Simulation summary

1. Hg₂AuEu (space group Cmcm, #63): r2SCAN (remark: the magnetic order is undecided) net spin moment 0.00 μ_B/atom
2. In₂Cd₃Se₆ (space group R3, #146): r2SCAN net spin moment 0.00 μ_B/atom